DFT results

crystal, case, method, remark, stable charge from the valence band maximum to the conduction band minimum of GaAs [e]
As dangling bond (backed by two Ga and one Al) with added SH near the interface of Al2O3 on As-terminated GaAs(001), "in GaAs, 1.0 Å from the lower As-terminated GaAs(001)/Al2O3 interface (no. 2)", HISS, one site in one model; shallow levels aren't counted; a lower structure may be missing; the passivant also bonds to other atoms, 0.00